Relaxed structures from a DFT study of Zn at the Σ11 (332)[1-10] symmetric tilt grain boundary in fcc Cu

They can include metastable forms and reference structures, such as a clean host or a free molecule. Learned potentials proposed many of the starting structures, and made any amorphous part.

A periodic cell (Cu247Zn), relaxed in r2SCAN with the first 40 atoms held:
248
Lattice="10.1135 0 0 5.0567 11.8591 0 0 0 24.1077" pbc="T T T"
Cu 1.264 0.145 0.593
Cu 3.793 0.145 0.593
Cu 6.321 0.145 0.593
Cu 8.849 0.145 0.593
Cu 2.528 2.314 0.646
Cu 5.057 2.314 0.646
Cu 7.585 2.314 0.646
Cu 10.113 2.314 0.646
Cu 3.793 4.415 1.07
Cu 6.321 4.415 1.07
Cu 8.849 4.415 1.07
Cu 11.377 4.415 1.07
Cu 5.057 6.715 1.414
Cu 7.585 6.715 1.414
Cu 10.113 6.715 1.414
Cu 12.641 6.715 1.414
Cu 6.321 8.959 1.498
Cu 8.849 8.959 1.498
Cu 11.377 8.959 1.498
Cu 13.906 8.959 1.498
Cu 3.793 3.03 22.609
Cu 6.321 3.03 22.609
Cu 8.849 3.03 22.609
Cu 11.377 3.03 22.609
Cu 2.528 0.786 22.694
Cu 5.057 0.786 22.694
Cu 7.585 0.786 22.694
Cu 10.113 0.786 22.694
Cu 6.321 10.344 23.037
Cu 8.849 10.344 23.037
Cu 11.377 10.344 23.037
Cu 13.906 10.344 23.037
Cu 3.793 6.074 23.515
Cu 6.321 6.074 23.515
Cu 8.849 6.074 23.515
Cu 11.377 6.074 23.515
Cu 5.057 8.244 23.462
Cu 7.585 8.244 23.462
Cu 10.113 8.244 23.462
Cu 12.641 8.244 23.462
Cu 5.057 10.946 2.362
Cu 7.585 10.946 2.362
Cu 10.114 10.946 2.361
Cu 12.642 10.945 2.362
Cu 1.264 1.303 2.698
Cu 3.793 1.302 2.699
Cu 6.321 1.302 2.699
Cu 8.85 1.303 2.699
Cu 2.528 3.445 2.983
Cu 5.056 3.446 2.985
Cu 7.585 3.445 2.984
Cu 10.113 3.444 2.983
Cu 3.793 5.647 3.295
Cu 6.321 5.647 3.295
Cu 8.849 5.646 3.293
Cu 11.378 5.646 3.293
Cu 5.057 7.881 3.577
Cu 7.585 7.881 3.576
Cu 10.114 7.88 3.574
Cu 12.643 7.881 3.576
Cu 6.319 9.935 4.182
Cu 8.848 9.934 4.18
Cu 11.377 9.934 4.181
Cu 13.906 9.934 4.183
Cu 2.525 0.224 4.616
Cu 5.055 0.222 4.618
Cu 7.586 0.224 4.616
Cu 10.112 0.223 4.619
Cu 1.263 2.402 4.92
Cu 3.791 2.402 4.921
Cu 6.319 2.402 4.921
Cu 8.848 2.402 4.92
Cu 2.529 4.584 5.207
Cu 5.056 4.584 5.209
Cu 7.584 4.584 5.207
Cu 10.113 4.583 5.205
Cu 3.794 6.779 5.514
Cu 6.321 6.779 5.514
Cu 8.849 6.775 5.509
Cu 11.379 6.776 5.509
Cu 5.057 8.895 6.02
Cu 7.582 8.893 6.017
Cu 10.113 8.889 6.011
Cu 12.645 8.893 6.018
Cu 6.318 11.001 6.543
Cu 8.841 11.003 6.535
Cu 11.384 11.003 6.535
Cu 13.907 11 6.543
Cu 2.527 1.335 6.848
Cu 5.057 1.334 6.848
Cu 7.587 1.335 6.848
Cu 10.114 1.335 6.847
Cu 3.795 3.515 7.135
Cu 6.322 3.516 7.135
Cu 8.851 3.517 7.133
Cu 11.38 3.517 7.133
Cu 2.533 5.693 7.432
Cu 5.059 5.696 7.435
Cu 7.584 5.693 7.432
Cu 10.115 5.693 7.429
Cu 8.842 7.836 7.842
Cu 11.387 7.837 7.841
Cu 3.797 7.849 7.853
Cu 6.319 7.849 7.853
Cu 5.056 9.896 8.491
Cu 7.571 9.892 8.492
Zn 10.113 9.885 8.512
Cu 12.655 9.892 8.493
Cu 1.263 0.277 8.766
Cu 3.787 0.286 8.77
Cu 6.328 0.286 8.77
Cu 8.851 0.277 8.766
Cu 2.529 2.484 9.072
Cu 5.059 2.482 9.073
Cu 7.589 2.484 9.072
Cu 10.116 2.483 9.07
Cu 3.794 4.627 9.355
Cu 6.322 4.627 9.355
Cu 8.851 4.63 9.353
Cu 11.378 4.63 9.354
Cu 5.057 6.849 9.679
Cu 7.582 6.85 9.676
Cu 10.113 6.852 9.672
Cu 12.645 6.85 9.676
Cu 3.793 8.819 10.587
Cu 6.318 8.82 10.586
Cu 8.841 8.8 10.627
Cu 11.383 8.799 10.628
Cu 5.057 11.072 10.65
Cu 7.586 11.07 10.653
Cu 10.114 11.081 10.668
Cu 12.642 11.07 10.654
Cu 1.268 1.525 10.99
Cu 3.797 1.528 10.995
Cu 6.326 1.528 10.995
Cu 8.854 1.525 10.99
Cu 2.529 3.632 11.403
Cu 5.059 3.632 11.405
Cu 7.588 3.632 11.402
Cu 10.115 3.633 11.402
Cu 3.793 5.804 11.456
Cu 6.321 5.804 11.456
Cu 8.85 5.809 11.453
Cu 11.378 5.81 11.453
Cu 5.056 9.559 12.715
Cu 7.581 9.562 12.723
Cu 10.113 9.564 12.731
Cu 12.645 9.562 12.724
Cu 6.318 11.728 12.653
Cu 8.845 11.729 12.658
Cu 11.381 11.729 12.658
Cu 13.908 11.728 12.653
Cu 3.79 7.456 13.124
Cu 6.32 7.456 13.124
Cu 8.848 7.458 13.126
Cu 11.375 7.458 13.127
Cu 1.265 2.909 13.54
Cu 3.794 2.909 13.541
Cu 6.323 2.908 13.541
Cu 8.851 2.909 13.54
Cu 2.527 5.156 13.46
Cu 5.056 5.155 13.462
Cu 7.585 5.156 13.46
Cu 10.113 5.155 13.46
Cu 2.527 0.929 14.423
Cu 5.057 0.929 14.423
Cu 7.587 0.929 14.424
Cu 10.114 0.93 14.423
Cu 6.32 10.567 14.76
Cu 8.848 10.568 14.764
Cu 11.378 10.568 14.764
Cu 13.906 10.567 14.761
Cu 5.056 8.418 15.043
Cu 7.585 8.419 15.045
Cu 10.113 8.418 15.048
Cu 12.641 8.418 15.045
Cu 3.791 6.216 15.348
Cu 6.32 6.216 15.348
Cu 8.848 6.216 15.348
Cu 11.376 6.216 15.348
Cu 2.529 3.982 15.623
Cu 5.058 3.982 15.625
Cu 7.586 3.982 15.623
Cu 10.114 3.983 15.623
Cu 1.265 1.934 16.246
Cu 3.793 1.934 16.245
Cu 6.322 1.934 16.245
Cu 8.851 1.934 16.246
Cu 5.058 11.642 16.674
Cu 7.586 11.642 16.675
Cu 10.114 11.642 16.676
Cu 12.643 11.642 16.675
Cu 6.322 9.458 16.977
Cu 8.85 9.458 16.979
Cu 11.379 9.458 16.979
Cu 13.907 9.458 16.977
Cu 5.056 7.273 17.265
Cu 7.585 7.273 17.265
Cu 10.113 7.273 17.267
Cu 12.641 7.273 17.265
Cu 3.793 5.079 17.569
Cu 6.322 5.079 17.569
Cu 8.85 5.079 17.569
Cu 11.379 5.079 17.569
Cu 2.529 2.971 18.083
Cu 5.057 2.971 18.083
Cu 7.585 2.972 18.083
Cu 10.114 2.972 18.084
Cu 1.263 0.861 18.593
Cu 3.792 0.861 18.594
Cu 6.32 0.861 18.594
Cu 8.849 0.861 18.593
Cu 5.057 10.525 18.899
Cu 7.585 10.525 18.9
Cu 10.114 10.525 18.9
Cu 12.642 10.525 18.9
Cu 3.791 8.34 19.189
Cu 6.319 8.34 19.189
Cu 8.847 8.34 19.19
Cu 11.376 8.34 19.19
Cu 5.056 6.159 19.492
Cu 7.584 6.159 19.492
Cu 10.112 6.159 19.493
Cu 12.641 6.159 19.492
Cu 3.792 4.009 19.922
Cu 6.32 4.009 19.922
Cu 8.849 4.009 19.922
Cu 11.377 4.009 19.923
Cu 2.528 1.957 20.533
Cu 5.057 1.957 20.533
Cu 7.585 1.957 20.533
Cu 10.113 1.957 20.533
Cu 6.322 11.582 20.812
Cu 8.85 11.582 20.813
Cu 11.379 11.582 20.812
Cu 13.907 11.582 20.812
Cu 5.057 9.38 21.122
Cu 7.585 9.38 21.123
Cu 10.113 9.38 21.123
Cu 12.642 9.38 21.123
Cu 3.793 7.236 21.41
Cu 6.321 7.236 21.41
Cu 8.849 7.236 21.41
Cu 11.378 7.236 21.411
Cu 2.529 5.017 21.745
Cu 5.057 5.017 21.745
Cu 7.585 5.017 21.745
Cu 10.113 5.017 21.745

A periodic cell (Cu247Zn), relaxed in r2SCAN with the first 40 atoms held:
248
Lattice="10.1135 0 0 5.0567 11.8591 0 0 0 24.1077" pbc="T T T"
Cu 1.264 0.145 0.593
Cu 3.793 0.145 0.593
Cu 6.321 0.145 0.593
Cu 8.849 0.145 0.593
Cu 2.528 2.314 0.646
Cu 5.057 2.314 0.646
Cu 7.585 2.314 0.646
Cu 10.113 2.314 0.646
Cu 3.793 4.415 1.07
Cu 6.321 4.415 1.07
Cu 8.849 4.415 1.07
Cu 11.377 4.415 1.07
Cu 5.057 6.715 1.414
Cu 7.585 6.715 1.414
Cu 10.113 6.715 1.414
Cu 12.641 6.715 1.414
Cu 6.321 8.959 1.498
Cu 8.849 8.959 1.498
Cu 11.377 8.959 1.498
Cu 13.906 8.959 1.498
Cu 3.793 3.03 22.609
Cu 6.321 3.03 22.609
Cu 8.849 3.03 22.609
Cu 11.377 3.03 22.609
Cu 2.528 0.786 22.694
Cu 5.057 0.786 22.694
Cu 7.585 0.786 22.694
Cu 10.113 0.786 22.694
Cu 6.321 10.344 23.037
Cu 8.849 10.344 23.037
Cu 11.377 10.344 23.037
Cu 13.906 10.344 23.037
Cu 3.793 6.074 23.515
Cu 6.321 6.074 23.515
Cu 8.849 6.074 23.515
Cu 11.377 6.074 23.515
Cu 5.057 8.244 23.462
Cu 7.585 8.244 23.462
Cu 10.113 8.244 23.462
Cu 12.641 8.244 23.462
Cu 5.057 10.946 2.362
Cu 7.585 10.946 2.362
Cu 10.114 10.946 2.363
Cu 12.642 10.946 2.363
Cu 1.264 1.304 2.698
Cu 3.793 1.304 2.698
Cu 6.321 1.305 2.698
Cu 8.849 1.304 2.698
Cu 2.528 3.447 2.983
Cu 5.056 3.448 2.985
Cu 7.585 3.448 2.985
Cu 10.113 3.447 2.983
Cu 3.793 5.648 3.295
Cu 6.321 5.648 3.296
Cu 8.849 5.649 3.295
Cu 11.378 5.648 3.294
Cu 5.057 7.881 3.576
Cu 7.586 7.882 3.576
Cu 10.114 7.882 3.575
Cu 12.642 7.882 3.576
Cu 6.32 9.935 4.181
Cu 8.849 9.935 4.182
Cu 11.377 9.935 4.183
Cu 13.905 9.934 4.182
Cu 2.527 0.225 4.616
Cu 5.056 0.225 4.616
Cu 7.584 0.225 4.617
Cu 10.112 0.225 4.616
Cu 1.263 2.405 4.919
Cu 3.791 2.406 4.92
Cu 6.32 2.406 4.921
Cu 8.848 2.405 4.92
Cu 2.528 4.587 5.207
Cu 5.057 4.588 5.21
Cu 7.585 4.588 5.209
Cu 10.113 4.587 5.206
Cu 3.793 6.782 5.514
Cu 6.322 6.782 5.515
Cu 8.85 6.782 5.514
Cu 11.378 6.782 5.513
Cu 5.057 8.896 6.019
Cu 7.585 8.896 6.019
Cu 10.113 8.895 6.02
Cu 12.642 8.895 6.02
Cu 6.32 11.002 6.536
Cu 8.849 11.002 6.536
Cu 11.377 11.002 6.537
Cu 13.905 11.002 6.537
Cu 2.529 1.336 6.844
Cu 5.057 1.337 6.845
Cu 7.586 1.337 6.845
Cu 10.114 1.336 6.844
Cu 3.794 3.52 7.134
Cu 6.323 3.521 7.135
Cu 8.852 3.52 7.133
Cu 11.38 3.519 7.132
Cu 2.53 5.7 7.43
Cu 5.059 5.701 7.436
Cu 7.586 5.701 7.436
Cu 10.115 5.7 7.43
Cu 3.797 7.856 7.854
Cu 6.322 7.856 7.855
Cu 8.847 7.856 7.853
Cu 11.379 7.854 7.854
Cu 5.057 9.903 8.48
Cu 7.584 9.902 8.48
Cu 10.112 9.9 8.48
Cu 12.642 9.901 8.48
Cu 1.264 0.276 8.758
Cu 3.793 0.276 8.758
Cu 6.321 0.275 8.759
Cu 8.849 0.276 8.758
Cu 2.531 2.479 9.069
Cu 5.059 2.479 9.069
Cu 7.587 2.479 9.069
Cu 10.115 2.479 9.069
Cu 11.378 4.623 9.35
Cu 3.796 4.623 9.354
Cu 6.322 4.624 9.356
Cu 8.848 4.624 9.353
Cu 5.06 6.85 9.679
Cu 7.581 6.85 9.679
Cu 12.651 6.85 9.67
Cu 10.104 6.85 9.67
Cu 3.793 8.828 10.567
Cu 6.319 8.829 10.567
Cu 8.846 8.828 10.567
Cu 11.376 8.829 10.562
Cu 5.057 11.073 10.643
Cu 7.585 11.073 10.643
Cu 10.114 11.071 10.643
Cu 12.641 11.071 10.643
Cu 1.269 1.514 10.984
Cu 3.801 1.511 10.982
Cu 6.325 1.514 10.985
Cu 8.85 1.511 10.982
Cu 2.537 3.607 11.41
Cu 5.061 3.614 11.41
Cu 7.584 3.615 11.41
Cu 10.107 3.607 11.41
Cu 3.811 5.791 11.457
Cu 6.321 5.792 11.457
Cu 8.831 5.791 11.456
Zn 11.378 5.812 11.466
Cu 6.32 11.716 12.648
Cu 8.847 11.717 12.648
Cu 11.377 11.717 12.648
Cu 13.906 11.716 12.648
Cu 5.057 9.548 12.706
Cu 7.584 9.548 12.706
Cu 10.112 9.552 12.707
Cu 12.643 9.551 12.707
Cu 3.79 7.448 13.128
Cu 6.32 7.447 13.124
Cu 8.849 7.448 13.127
Cu 11.376 7.462 13.157
Cu 2.536 5.148 13.476
Cu 5.059 5.146 13.468
Cu 7.581 5.146 13.468
Cu 10.104 5.149 13.475
Cu 1.265 2.906 13.556
Cu 3.795 2.905 13.555
Cu 6.322 2.901 13.555
Cu 8.849 2.905 13.555
Cu 2.528 0.918 14.418
Cu 5.056 0.915 14.418
Cu 7.585 0.915 14.418
Cu 10.113 0.918 14.418
Cu 6.32 10.559 14.754
Cu 8.847 10.558 14.755
Cu 11.377 10.556 14.754
Cu 13.907 10.558 14.755
Cu 5.058 8.413 15.042
Cu 7.582 8.413 15.042
Cu 10.108 8.416 15.053
Cu 12.646 8.416 15.053
Cu 3.793 6.214 15.356
Cu 6.319 6.212 15.353
Cu 8.846 6.214 15.355
Cu 11.376 6.211 15.363
Cu 2.528 3.98 15.636
Cu 5.056 3.981 15.633
Cu 7.585 3.981 15.633
Cu 10.114 3.98 15.635
Cu 1.264 1.927 16.241
Cu 3.793 1.928 16.24
Cu 6.321 1.928 16.239
Cu 8.849 1.928 16.24
Cu 5.057 11.636 16.671
Cu 7.586 11.636 16.671
Cu 10.114 11.635 16.67
Cu 12.642 11.635 16.67
Cu 6.322 9.456 16.976
Cu 8.849 9.456 16.978
Cu 11.379 9.455 16.979
Cu 13.909 9.456 16.978
Cu 5.056 7.272 17.268
Cu 7.584 7.272 17.268
Cu 10.112 7.271 17.272
Cu 12.641 7.271 17.272
Cu 3.793 5.078 17.576
Cu 6.321 5.078 17.575
Cu 8.85 5.078 17.576
Cu 11.378 5.077 17.58
Cu 2.528 2.966 18.082
Cu 5.057 2.967 18.081
Cu 7.584 2.967 18.081
Cu 10.113 2.967 18.082
Cu 1.263 0.857 18.59
Cu 3.792 0.857 18.589
Cu 6.32 0.857 18.589
Cu 8.848 0.857 18.589
Cu 5.057 10.523 18.898
Cu 7.585 10.523 18.898
Cu 10.113 10.523 18.899
Cu 12.642 10.523 18.898
Cu 3.791 8.34 19.191
Cu 6.319 8.34 19.19
Cu 8.847 8.34 19.191
Cu 11.376 8.339 19.192
Cu 5.055 6.159 19.495
Cu 7.584 6.158 19.495
Cu 10.112 6.158 19.497
Cu 12.641 6.158 19.497
Cu 3.792 4.006 19.923
Cu 6.32 4.006 19.923
Cu 8.848 4.006 19.923
Cu 11.377 4.005 19.924
Cu 2.528 1.954 20.531
Cu 5.056 1.954 20.53
Cu 7.584 1.954 20.53
Cu 10.113 1.954 20.531
Cu 6.322 11.581 20.812
Cu 8.85 11.581 20.811
Cu 11.378 11.581 20.811
Cu 13.907 11.581 20.811
Cu 5.057 9.38 21.123
Cu 7.585 9.38 21.123
Cu 10.113 9.38 21.124
Cu 12.642 9.38 21.124
Cu 3.793 7.237 21.412
Cu 6.321 7.236 21.411
Cu 8.849 7.237 21.412
Cu 11.378 7.237 21.413
Cu 2.528 5.016 21.746
Cu 5.057 5.016 21.745
Cu 7.585 5.016 21.745
Cu 10.113 5.016 21.746

A periodic cell (Cu247Zn), relaxed in r2SCAN with the first 40 atoms held:
248
Lattice="10.1135 0 0 5.0567 11.8591 0 0 0 24.1077" pbc="T T T"
Cu 1.264 0.145 0.593
Cu 3.793 0.145 0.593
Cu 6.321 0.145 0.593
Cu 8.849 0.145 0.593
Cu 2.528 2.314 0.646
Cu 5.057 2.314 0.646
Cu 7.585 2.314 0.646
Cu 10.113 2.314 0.646
Cu 3.793 4.415 1.07
Cu 6.321 4.415 1.07
Cu 8.849 4.415 1.07
Cu 11.377 4.415 1.07
Cu 5.057 6.715 1.414
Cu 7.585 6.715 1.414
Cu 10.113 6.715 1.414
Cu 12.641 6.715 1.414
Cu 6.321 8.959 1.498
Cu 8.849 8.959 1.498
Cu 11.377 8.959 1.498
Cu 13.906 8.959 1.498
Cu 3.793 3.03 22.609
Cu 6.321 3.03 22.609
Cu 8.849 3.03 22.609
Cu 11.377 3.03 22.609
Cu 2.528 0.786 22.694
Cu 5.057 0.786 22.694
Cu 7.585 0.786 22.694
Cu 10.113 0.786 22.694
Cu 6.321 10.344 23.037
Cu 8.849 10.344 23.037
Cu 11.377 10.344 23.037
Cu 13.906 10.344 23.037
Cu 3.793 6.074 23.515
Cu 6.321 6.074 23.515
Cu 8.849 6.074 23.515
Cu 11.377 6.074 23.515
Cu 5.057 8.244 23.462
Cu 7.585 8.244 23.462
Cu 10.113 8.244 23.462
Cu 12.641 8.244 23.462
Cu 5.057 10.946 2.362
Cu 7.585 10.946 2.362
Cu 10.113 10.946 2.363
Cu 12.642 10.946 2.362
Cu 1.265 1.305 2.697
Cu 3.793 1.306 2.698
Cu 6.321 1.306 2.698
Cu 8.849 1.305 2.697
Cu 2.528 3.449 2.985
Cu 5.056 3.45 2.986
Cu 7.585 3.449 2.985
Cu 10.113 3.447 2.982
Cu 3.792 5.65 3.297
Cu 6.321 5.65 3.297
Cu 8.849 5.649 3.295
Cu 11.378 5.649 3.296
Cu 5.057 7.882 3.578
Cu 7.585 7.882 3.577
Cu 10.113 7.882 3.576
Cu 12.642 7.882 3.577
Cu 6.319 9.935 4.182
Cu 8.848 9.935 4.183
Cu 11.377 9.934 4.183
Cu 13.905 9.935 4.182
Cu 2.527 0.227 4.614
Cu 5.055 0.227 4.615
Cu 7.583 0.227 4.615
Cu 10.112 0.227 4.613
Cu 1.263 2.407 4.919
Cu 3.791 2.408 4.92
Cu 6.319 2.408 4.92
Cu 8.847 2.407 4.919
Cu 2.528 4.59 5.211
Cu 5.056 4.591 5.213
Cu 7.585 4.59 5.21
Cu 10.113 4.587 5.205
Cu 3.793 6.784 5.52
Cu 6.32 6.784 5.519
Cu 8.849 6.783 5.515
Cu 11.378 6.783 5.515
Cu 5.056 8.897 6.023
Cu 7.582 8.897 6.021
Cu 10.113 8.895 6.021
Cu 12.644 8.897 6.021
Cu 6.319 11.005 6.534
Cu 8.848 11.003 6.535
Cu 11.377 11.003 6.535
Cu 13.905 11.005 6.534
Cu 2.529 1.338 6.843
Cu 5.057 1.338 6.844
Cu 7.585 1.338 6.843
Cu 10.113 1.338 6.841
Cu 3.794 3.521 7.136
Cu 6.322 3.521 7.136
Cu 8.851 3.52 7.134
Cu 11.379 3.52 7.134
Cu 2.531 5.701 7.439
Cu 5.058 5.703 7.442
Cu 7.584 5.701 7.439
Cu 10.114 5.698 7.428
Cu 3.795 7.858 7.865
Cu 6.319 7.858 7.864
Cu 8.843 7.858 7.854
Cu 11.385 7.858 7.855
Cu 5.055 9.909 8.478
Cu 7.581 9.909 8.478
Cu 10.112 9.909 8.478
Cu 12.643 9.91 8.477
Cu 1.263 0.281 8.756
Cu 3.792 0.279 8.757
Cu 6.321 0.279 8.757
Cu 8.85 0.281 8.756
Cu 2.532 2.476 9.069
Cu 5.058 2.479 9.071
Cu 7.584 2.476 9.069
Cu 10.115 2.478 9.068
Cu 3.794 4.623 9.359
Cu 6.319 4.623 9.36
Cu 8.843 4.614 9.358
Cu 11.384 4.614 9.358
Cu 5.056 6.847 9.691
Cu 12.651 6.849 9.694
Cu 7.574 6.85 9.693
Zn 10.113 6.864 9.707
Cu 3.794 8.836 10.564
Cu 6.315 8.836 10.564
Cu 8.835 8.859 10.571
Cu 11.387 8.86 10.57
Cu 5.056 11.079 10.642
Cu 7.581 11.084 10.642
Cu 10.112 11.085 10.643
Cu 12.645 11.084 10.643
Cu 1.268 1.517 10.986
Cu 3.797 1.515 10.987
Cu 6.324 1.515 10.988
Cu 8.853 1.517 10.986
Cu 2.533 3.61 11.412
Cu 5.058 3.613 11.413
Cu 7.582 3.611 11.412
Cu 10.114 3.612 11.413
Cu 3.795 5.783 11.464
Cu 6.317 5.783 11.464
Cu 8.837 5.771 11.471
Cu 11.388 5.77 11.472
Cu 6.318 11.718 12.649
Cu 8.846 11.716 12.649
Cu 11.377 11.715 12.649
Cu 13.905 11.718 12.649
Cu 5.055 9.549 12.705
Cu 7.581 9.55 12.708
Cu 10.112 9.55 12.708
Cu 12.643 9.55 12.708
Cu 3.79 7.447 13.122
Cu 6.319 7.447 13.122
Cu 8.847 7.446 13.124
Cu 11.376 7.446 13.124
Cu 2.53 5.145 13.474
Cu 5.055 5.146 13.471
Cu 7.58 5.145 13.474
Cu 10.111 5.146 13.474
Cu 1.265 2.904 13.555
Cu 3.793 2.903 13.556
Cu 6.321 2.903 13.556
Cu 8.849 2.904 13.555
Cu 2.527 0.916 14.419
Cu 5.056 0.915 14.418
Cu 7.584 0.916 14.419
Cu 10.112 0.918 14.419
Cu 6.319 10.557 14.754
Cu 8.847 10.556 14.755
Cu 11.376 10.556 14.755
Cu 13.905 10.557 14.755
Cu 5.055 8.411 15.039
Cu 7.583 8.411 15.041
Cu 10.112 8.411 15.041
Cu 12.64 8.411 15.041
Cu 3.791 6.212 15.354
Cu 6.318 6.212 15.354
Cu 8.847 6.212 15.354
Cu 11.376 6.212 15.354
Cu 2.528 3.979 15.636
Cu 5.056 3.98 15.635
Cu 7.585 3.98 15.636
Cu 10.113 3.979 15.636
Cu 1.264 1.927 16.242
Cu 3.792 1.927 16.24
Cu 6.32 1.927 16.24
Cu 8.849 1.927 16.241
Cu 5.057 11.635 16.67
Cu 7.585 11.634 16.67
Cu 10.113 11.634 16.67
Cu 12.642 11.634 16.67
Cu 6.322 9.453 16.974
Cu 8.85 9.453 16.975
Cu 11.378 9.453 16.975
Cu 13.907 9.453 16.974
Cu 5.056 7.271 17.267
Cu 7.584 7.271 17.267
Cu 10.112 7.271 17.267
Cu 12.641 7.271 17.268
Cu 3.792 5.078 17.576
Cu 6.321 5.078 17.576
Cu 8.849 5.078 17.576
Cu 11.378 5.078 17.576
Cu 2.528 2.966 18.082
Cu 5.056 2.966 18.082
Cu 7.584 2.966 18.082
Cu 10.113 2.966 18.083
Cu 1.262 0.856 18.59
Cu 3.791 0.856 18.589
Cu 6.319 0.856 18.589
Cu 8.847 0.856 18.59
Cu 5.056 10.521 18.897
Cu 7.585 10.521 18.897
Cu 10.113 10.522 18.898
Cu 12.641 10.522 18.897
Cu 3.79 8.339 19.19
Cu 6.319 8.339 19.19
Cu 8.847 8.339 19.19
Cu 11.375 8.339 19.19
Cu 5.055 6.158 19.495
Cu 7.583 6.158 19.495
Cu 10.112 6.158 19.495
Cu 12.64 6.158 19.495
Cu 3.791 4.006 19.923
Cu 6.32 4.006 19.923
Cu 8.848 4.006 19.923
Cu 11.377 4.006 19.923
Cu 2.527 1.954 20.531
Cu 5.056 1.953 20.531
Cu 7.584 1.953 20.531
Cu 10.112 1.954 20.531
Cu 6.321 11.58 20.811
Cu 8.85 11.581 20.811
Cu 11.378 11.581 20.811
Cu 13.907 11.581 20.811
Cu 5.056 9.38 21.122
Cu 7.585 9.38 21.122
Cu 10.113 9.38 21.123
Cu 12.641 9.38 21.123
Cu 3.792 7.237 21.411
Cu 6.321 7.236 21.412
Cu 8.849 7.236 21.412
Cu 11.378 7.237 21.412
Cu 2.528 5.016 21.745
Cu 5.056 5.016 21.745
Cu 7.585 5.016 21.745
Cu 10.113 5.016 21.745
